We ran r2SCAN meta-GGA on Ce5 Ge8 Mg8 (No. 12) and found that its calculated band gap Eg is 0.00 eV.
We ran r2SCAN+rVV10 on Ge1 I6 Th1 (No. 162) and found that its me* is 1.30 m₀.
We ran HSE06 hybrid DFT on O4 P1 Sr1 Tl1 (No. 11) and found that its calculated band gap Eg is 5.48 eV.
When Pt1 S1 Se1 (No. 166) is calculated with r2SCAN+rVV10 shifted to the HSE06 gap, the refractive index n (λ → ∞) is 3.95, the high-frequency dielectric constant ε∞ is 15.6, the n(589 nm) is 4.40, the birefringence in the long-wavelength limit is 0.591, the birefringence at 589 nm is 0.800 and the photon energy at which the direct absorption coefficient reaches 1 μm⁻¹ is 1.41 eV.
When Ti10Ge3Si3 (P-62m) is calculated with r2SCAN meta-GGA, the N_3d(EF) of Ti in states/(eV·Ti atom) is 0.74, the N_4s(EF) of Ge in states/(eV·Ge atom) is 0.003, the N_4p(EF) of Ge in states/(eV·Ge atom) is 0.055 and the N_3p(EF) of Si in states/(eV·Si atom) is 0.052.
We ran r2SCAN meta-GGA on Dy1 Ni1 Sn1 (No. 189) and found that its formation energy per atom is -0.70 eV atom⁻¹.
We ran r2SCAN meta-GGA on Hf3Si2 (P4/mbm) and found that its σ_abs/V for a small spherical nanoparticle in water at λ = 400–700 nm is 14 μm²/μm³ and its σ_abs/V for a small spherical nanoparticle in water at λ = 700–1350 nm is 6.1 μm²/μm³.
We ran r2SCAN meta-GGA on Ca3Co2H12 (P-3m1) and found that its formation energy per atom is -0.50 eV atom⁻¹.
When Ag6 Ba5 (No. 65) is calculated with r2SCAN meta-GGA, the average QTAIM atomic volume of Ba is 33.4 Å3 and the average QTAIM atomic volume of Ag is 36.1 Å3.
When C12H9ClMnN8 (No. 2) is calculated with r2SCAN+rVV10, the Vzz(Mn) is 2.29 ×10²¹ V/m², the ηQ(Mn) is 0.69, the absolute value of the nuclear quadrupole coupling constant of manganese is 18.3 MHz, the highest NQR transition frequency for Mn is 5.09 MHz, the Vzz(Cl) is 34.7 ×10²¹ V/m² and the ηQ(Cl) is 0.14.
We ran r2SCAN meta-GGA on ZrMo3 (P4/mmm) and found that its unscreened Drude plasma frequency ħω_p is 7.39 eV, its minimum Drude plasma frequency over polarization directions is 6.91 eV, its lowest bulk plasmon energy is 10.83 eV, its quasi-static Q_LSPR (−ε1/ε2) at 633 nm is 0.22, its absorptance averaged over the solar spectrum in the opaque limit is 34 % and its T_lum (film thickness 10 nm) is 18 %.
We ran r2SCAN meta-GGA on In1 Sn3 (No. 187) and found that its minimum In–In interatomic distance is 3.33 angstrom and its minimum Sn–Sn interatomic distance is 3.33 angstrom.
When Hf1 N4 Pu1 Sr2 (No. 10) is calculated with r2SCAN meta-GGA, the density of states at the Fermi energy including spin-orbit interaction is 0.016 per eV per atom.
When As1 Cu3 (No. 59) is calculated with r2SCAN meta-GGA, the plasma frequency is 3.63 eV, the vF,rms is 5.89 ×10⁵ m/s, the ρλ is 23.1 ×10⁻¹⁶ Ω m², the lowest plasma frequency ωp is 3.19 eV, the maximum plasma frequency is 4.00 eV and the resistivity × MFP along the best axis is 18.9 ×10⁻¹⁶ Ω m².
We ran r2SCAN+U+rVV10 on Br3 Mo1 (No. 193) and found that its avg. Bader charge (Mo) is 1.51 e and its avg. Bader charge (Br) is -0.50 e.
We ran r2SCAN+rVV10 on I4 N2 Rb5 (No. 10) and found that its on-site magnetic moment m_N is 0.15 μ_B.
We ran r2SCAN meta-GGA on Mg1 Sn1 Y1 (No. 139) and found that its position of the reflectivity dip is 700 nm and its dip reflectance is 42 %.
We ran r2SCAN meta-GGA on Sc5GaS4 (I4/m) and found that its Sc 3d electron count per atom (filled states) is 1.9, its barycentre of the filled part of the Sc 3d band referenced to the Fermi energy is -3.25 eV, its Ga 4s electron count per atom (filled states) is 1.3, its barycentre of the filled part of the Ga 4s band referenced to the Fermi energy is -6.57 eV, its Ga 4p electron count per atom (filled states) is 2.7 and its barycentre of the filled part of the Ga 4p band referenced to the Fermi energy is -1.69 eV.
When Ti3Zn2Ga2 (Cmmm) is calculated with r2SCAN meta-GGA, the absolute value of the nuclear quadrupole coupling constant of gallium is 31.5 MHz and the highest NQR transition frequency for Ga is 16.1 MHz.
We ran r2SCAN meta-GGA on Hf1 Si1 V1 (No. 129) and found that its plasma frequency is 3.82 eV, its vF,rms is 4.86 ×10⁵ m/s, its ρλ is 16.9 ×10⁻¹⁶ Ω m², its lowest plasma frequency ωp is 2.83 eV, its maximum plasma frequency is 4.23 eV and its resistivity × MFP along the best axis is 13.9 ×10⁻¹⁶ Ω m².
We ran r2SCAN meta-GGA on Co6 Ir1 Rh1 (No. 187) and found that its magnetic polarization J is 1.61 T and its spin polarization of the density of states at the Fermi level is -64 %.
When Cu2CmO4 (No. 88) is calculated with r2SCAN meta-GGA, the distance between the nearest copper and oxygen atoms is 1.88 angstrom and the shortest Cm–O bond length is 2.44 angstrom.
When YScRh (Pnma) is calculated with r2SCAN meta-GGA, the C44 is 7.6 GPa, the C55 is 15.0 GPa and the C66 is 23.5 GPa.
When Ge1 Na8 P4 (No. 227) is calculated with r2SCAN meta-GGA, the me* is 0.22 m₀.
We ran r2SCAN+rVV10 on Ag1 La2 Rb1 S4 (No. 63) and found that its effective mass of holes in the a direction is 0.55 m₀, its hole effective mass along [001] is 2.4 m₀ and its hole effective mass along [010] is 14 m₀.
When Ge10 Li8 Nd7 (No. 65) is calculated with r2SCAN meta-GGA, the plasma frequency is 1.90 eV, the vF,rms is 4.36 ×10⁵ m/s, the ρλ is 63.8 ×10⁻¹⁶ Ω m², the lowest plasma frequency ωp is 1.15 eV, the maximum plasma frequency is 2.49 eV and the resistivity × MFP along the best axis is 39.6 ×10⁻¹⁶ Ω m².
When B2 Ni2 Tb1 (No. 15) is calculated with r2SCAN meta-GGA, the Vzz(Ni) is -2.52 ×10²¹ V/m², the ηQ(Ni) is 0.74, the absolute value of the nuclear quadrupole coupling constant of nickel is 9.88 MHz, the highest NQR transition frequency for Ni is 5.37 MHz, the Vzz(B) is 0.83 ×10²¹ V/m² and the ηQ(B) is 0.58.
We ran HSE06 hybrid DFT on ZnGeAsP (I212121) and found that its calculated Eg^dir is 1.69 eV and its calculated band gap including spin-orbit coupling is 1.60 eV.
When Al28 Ta1 (No. 217) is calculated with r2SCAN meta-GGA, the Vzz(Ta) is 0.00 ×10²¹ V/m².
When Ag1 As4 Ni3 Sr2 (No. 115) is calculated with r2SCAN meta-GGA, the position of the reflectivity dip is 480 nm and the dip reflectance is 22 %.
We ran r2SCAN+U on Mn6(PO4)4·H2O (No. 9) and found that its ΔE_hull is 0.0 meV per atom and its crystallographic density Dx is 3.63 g/cm3.
When Br6 Cs1 In2 La1 (No. 146) is calculated with r2SCAN+rVV10, the Cs 5p electron count per atom (filled states) is 6.0, the cesium 5p band centre (filled states only, valence band top at zero) is -7.66 eV, the La 5d electron count per atom (filled states) is 1.6, the La 4f electron count per atom (filled states) is 0.2, the lanthanum 4f band centre (filled states only, valence band top at zero) is -1.78 eV and the In 5s electron count per atom (filled states) is 1.9.